First-principles data

Crystal & Case & Theory & Remark & Result \\
\hline
I-covered ZrN(100) at a coverage of 4.8 I atoms/nm², starting from the clean surface & reaction I(g) → I(surface), 0.84 nm^2 surface supercell & r2SCAN+rVV10 & not checked against measurements & mean reaction energy between zero coverage and this coverage -3.55 eV \\
initially bare GaN(10$\bar{1}$0) after substitution of 2.0 N per nm², each by 3 F & reaction N(surface) + 3/2 F2(g) → 3 F(surface) + 1/2 N2(g), 0.99 nm^2 surface supercell & rev-vdW-DF2//r2SCAN+rVV10 & not checked against measurements & mean reaction energy between zero coverage and this coverage -10.79 eV \\
F-covered GaAs(110) at a coverage of 17.7 F atoms/nm², starting from the clean surface & reaction 1/2 F2(g) → F(surface), 1.35 nm^2 surface supercell & HSE06//r2SCAN+rVV10 & r2SCAN+rVV10 missed its lab check on metals; a rebuilt layer, which a real surface needn't reach & mean reaction energy between zero coverage and this coverage -3.26 eV; average ΔE of reaction over the coverage range from 13.3 per nm² to the present coverage -3.02 eV \\
diamond(111), with one H on each top C atom, after replacing 18.3 H per nm² by Cl & reaction H(surface) + HCl(g) → Cl(surface) + H2(g), 0.88 nm^2 surface supercell & rev-vdW-DF2//r2SCAN+rVV10 & r2SCAN+rVV10 missed its lab check on metals; a rebuilt layer, which a real surface needn't reach & mean reaction energy between zero coverage and this coverage 2.06 eV; average ΔE of reaction over the coverage range from 13.7 per nm² to the present coverage 2.16 eV \\
OH-covered m-ZrO$_2$(001) with 7.5 nm⁻² bridge-bonded OH, after one-for-one Cl-for-OH exchange of 7.5 OH nm⁻² & reaction OH(surface) + HCl(g) → Cl(surface) + H2O(g), 1.07 nm^2 surface supercell & HSE06//r2SCAN+rVV10 & not checked against measurements & mean reaction energy between zero coverage and this coverage 0.13 eV; average ΔE of reaction over the coverage range from 5.6 per nm² to the present coverage 0.29 eV \\
(2×1) Ge(100) with H on every dimer atom, one each, after 3.1 nm⁻² of the H is displaced by F & reaction H(surface) + 1/2 F2(g) → F(surface) + 1/2 H2(g), 1.28 nm^2 surface supercell & RPBE//r2SCAN+rVV10 & r2SCAN+rVV10 missed its lab check on metals & mean reaction energy between zero coverage and this coverage -2.98 eV \\